{"compound": "atomistic model 4 of SiO2 on the basal planes of 4H-SiC", "system": "Si vacancy (charge +1; spin moment 1 μB; 3.9 Å into the 4H-SiC from the interface at the C face (000-1) of 4H-SiC; nearest its centre are C at 0.4 Å, C at 1.7 Å and C at 1.7 Å) in a stack", "method": "PBEsol on HSE06 geometries", "remark": "atoms' shifts narrowly missed their lab check; one small model of the interface; atoms move off their sites", "defect-induced initial-state ΔE_B(C 1s) for one atom at a distance of 0.4 Å from the defect center [eV]": 2.47, "defect-induced initial-state C 1s binding-energy shift averaged over 2 atoms 1.7 Å from the defect center (lower-valued of 2 site types at that distance) [eV]": 1.06, "initial-state C 1s core-electron binding energy shift (ΔCEBE) induced by the defect on one atom lying 1.7 Å from its centre, the higher in value of 2 classes at that radius [eV]": 1.10, "defect-induced initial-state Si 2p binding-energy shift averaged over 5 atoms 3.0 Å from the defect center (lower-valued of 2 site types at that distance) [eV]": 0.41, "initial-state Si 2p core-electron binding energy shift (ΔCEBE) induced by the defect on one atom lying 3.0 Å from its centre, the higher in value of 2 classes at that radius [eV]": 0.45, "defect-induced initial-state Si 2p binding-energy shift averaged over 2 atoms 3.1 Å from the defect center (lower-valued of 2 site types at that distance) [eV]": 0.26}